Simulation summary

- near-interface regular Zn–O bond, a-Al₂O₃ on a-InGa₃Zn₂O₈, 0.5 Å into the amorphous InGa3Zn2O8 from interface 2, total charge 0, reaction: among the atoms of Zn-O + H2O, a step that breaks O-Al, Al-O and O-H and forms In-O, O-Al and O-H: HSE06 (remark: one path at one site in one model; a more direct path may be much lower; not checked against measurements) energy of the transition state relative to the neutral site alone and H2O in the gas 0.88 eV
- near-interface regular Zn–O bond, a-HfO₂ on a-InGaZn₄O₇, 0.2 Å into the amorphous HfO2 from interface 1, total charge 0, reaction: among the atoms of Zn-O + H2O, a step that breaks O-Hf and O-H and forms Ga-O, Zn-O, Zn-O, O-Hf and O-H: HISS (remark: one path at one site in one model; a more direct path may be much lower; an end point may not be fully relaxed; not checked against measurements) energy of the transition state relative to the neutral site alone and H2O in the gas 0.80 eV